Calculated properties

a collision-limit estimate on ωB97M-V//PBE0-D3(BJ) gives the gas-phase reaction CoCp(CO)(OH2) → CoCp(CO) + H2O (remark: not checked against measurements; a ground state's spin is unsure) a log10 of an upper bound on the high-pressure rate constant in s⁻¹ (200 °C) of 12.8.
a collision-limit estimate on r2SCAN-D4//PBE0-D3(BJ) predicts that the gas-phase reaction Co(C2Me2)(CO)2(NO) → Co(CO)2(NO) + butyne (C2Me2: 2-butyne, butyne: 2-butyne) (remark: not checked against measurements; the functionals disagree widely; the program warned about an electronic state) has a log10 of an upper bound on the high-pressure rate constant in s⁻¹ (200 °C) of 4.7, a log10 of an upper bound on the high-pressure rate constant in s⁻¹ (300 °C) of 7.1 and a log10 of an upper bound on the high-pressure rate constant in s⁻¹ (400 °C) of 8.7.
a collision-limit estimate on CCSD(T)//PBE0-D3(BJ) predicts that the gas-phase reaction AlCl2(NH2) → AlCl2 + NH2 (remark: not checked against measurements) has a log10 of an upper bound on the high-pressure rate constant in s⁻¹ (200 °C) of -31.1, a log10 of an upper bound on the high-pressure rate constant in s⁻¹ (300 °C) of -22.5 and a log10 of an upper bound on the high-pressure rate constant in s⁻¹ (400 °C) of -16.5.
a collision-limit estimate on ωB97M(2)//PBE0-D3(BJ) gives the gas-phase reaction Ir(allyl)(CO)2 → Ir(CO)2 + allyl (remark: not checked against measurements; spin-orbit coupling is treated only roughly) a log10 of an upper bound on the high-pressure rate constant in s⁻¹ (200 °C) of -21.0, a log10 of an upper bound on the high-pressure rate constant in s⁻¹ (300 °C) of -14.0 and a log10 of an upper bound on the high-pressure rate constant in s⁻¹ (400 °C) of -9.1.
a collision-limit estimate on r2SCAN-D4//PBE0-D3(BJ) predicts that the gas-phase reaction GeHEt3 → GeEt3 + H (remark: not checked against measurements) has a log10 of an upper bound on the high-pressure rate constant in s⁻¹ (200 °C) of -21.2, a log10 of an upper bound on the high-pressure rate constant in s⁻¹ (300 °C) of -14.5 and a log10 of an upper bound on the high-pressure rate constant in s⁻¹ (400 °C) of -9.8.
a collision-limit estimate on ωB97M-V//PBE0-D3(BJ) predicts that the gas-phase reaction InH2(OH) → InH2 + OH (remark: not checked against measurements) has a log10 of an upper bound on the high-pressure rate constant in s⁻¹ (200 °C) of -25.4, a log10 of an upper bound on the high-pressure rate constant in s⁻¹ (300 °C) of -17.9 and a log10 of an upper bound on the high-pressure rate constant in s⁻¹ (400 °C) of -12.7.
a collision-limit estimate on r2SCAN-D4//PBE0-D3(BJ) gives the gas-phase reaction CrO2Cl2 → CrO2Cl + Cl (remark: not checked against measurements) a log10 of an upper bound on the high-pressure rate constant in s⁻¹ (200 °C) of -19.1, a log10 of an upper bound on the high-pressure rate constant in s⁻¹ (300 °C) of -12.8 and a log10 of an upper bound on the high-pressure rate constant in s⁻¹ (400 °C) of -8.3.
a collision-limit estimate on ωB97M(2)//PBE0-D3(BJ) predicts that the gas-phase reaction Mo(OtBu)6 → Mo(OtBu)5 + OtBu (remark: not checked against measurements) has a log10 of an upper bound on the high-pressure rate constant in s⁻¹ (200 °C) of -1.9, a log10 of an upper bound on the high-pressure rate constant in s⁻¹ (300 °C) of 2.1 and a log10 of an upper bound on the high-pressure rate constant in s⁻¹ (400 °C) of 4.9.
a collision-limit estimate on ωB97M(2)//PBE0-D3(BJ) gives the gas-phase reaction Fe(CO)4(NH3) → Fe(CO)3(NH3) + CO (remark: not checked against measurements; far from the other functionals; a ground state's spin is unsure) a log10 of an upper bound on the high-pressure rate constant in s⁻¹ (200 °C) of -4.0, a log10 of an upper bound on the high-pressure rate constant in s⁻¹ (300 °C) of 0.0 and a log10 of an upper bound on the high-pressure rate constant in s⁻¹ (400 °C) of 2.8.
a collision-limit estimate on r2SCAN-D4//PBE0-D3(BJ) gives the gas-phase reaction LaCp2(nPr) → LaCp2 + nPr (remark: not checked against measurements) a log10 of an upper bound on the high-pressure rate constant in s⁻¹ (200 °C) of -7.1, a log10 of an upper bound on the high-pressure rate constant in s⁻¹ (300 °C) of -2.5 and a log10 of an upper bound on the high-pressure rate constant in s⁻¹ (400 °C) of 0.7.
a collision-limit estimate on ωB97M-V//PBE0-D3(BJ) predicts that the gas-phase reaction InH2(NHMe) → InH2 + NHMe (remark: not checked against measurements) has a log10 of an upper bound on the high-pressure rate constant in s⁻¹ (200 °C) of -13.9, a log10 of an upper bound on the high-pressure rate constant in s⁻¹ (300 °C) of -8.3 and a log10 of an upper bound on the high-pressure rate constant in s⁻¹ (400 °C) of -4.4.
a collision-limit estimate on ωB97M-V//PBE0-D3(BJ) predicts that the gas-phase reaction PtCl2(PMe3)2 → PtCl(PMe3)2 + Cl (remark: not checked against measurements) has a log10 of an upper bound on the high-pressure rate constant in s⁻¹ (200 °C) of -25.8, a log10 of an upper bound on the high-pressure rate constant in s⁻¹ (300 °C) of -18.2 and a log10 of an upper bound on the high-pressure rate constant in s⁻¹ (400 °C) of -12.9.
a collision-limit estimate on PBE0-D3(BJ) predicts that the gas-phase reaction [Ta(OMe)5]2 → 2 Ta(OMe)5 (remark: not checked against measurements) has a log10 of an upper bound on the high-pressure rate constant in s⁻¹ (200 °C) of 6.4, a log10 of an upper bound on the high-pressure rate constant in s⁻¹ (300 °C) of 9.0 and a log10 of an upper bound on the high-pressure rate constant in s⁻¹ (400 °C) of 10.8.
a collision-limit estimate on ωB97M-V//PBE0-D3(BJ) predicts that the gas-phase reaction Ru(EtCp)(dmpd) → Ru(EtCp) + dmpd (dmpd: 2,4-dimethylpentadienyl) (remark: not checked against measurements; unsure, as CCSD(T) disagrees) has a log10 of an upper bound on the high-pressure rate constant in s⁻¹ (200 °C) of -33.9, a log10 of an upper bound on the high-pressure rate constant in s⁻¹ (300 °C) of -24.2 and a log10 of an upper bound on the high-pressure rate constant in s⁻¹ (400 °C) of -17.4.
a collision-limit estimate on ωB97M-V//PBE0-D3(BJ) gives the gas-phase reaction Ga(NH2)(NMe2)2 → Ga(NH2)(NMe2) + NMe2 (remark: not checked against measurements) a log10 of an upper bound on the high-pressure rate constant in s⁻¹ (200 °C) of -14.1, a log10 of an upper bound on the high-pressure rate constant in s⁻¹ (300 °C) of -8.1 and a log10 of an upper bound on the high-pressure rate constant in s⁻¹ (400 °C) of -3.9.
a collision-limit estimate on CCSD(T)//PBE0-D3(BJ) predicts that the gas-phase reaction Si(NMe2)3(OtBu) → Si(NMe2)3 + OtBu (remark: not checked against measurements) has a log10 of an upper bound on the high-pressure rate constant in s⁻¹ (200 °C) of -35.7, a log10 of an upper bound on the high-pressure rate constant in s⁻¹ (300 °C) of -25.8 and a log10 of an upper bound on the high-pressure rate constant in s⁻¹ (400 °C) of -18.8.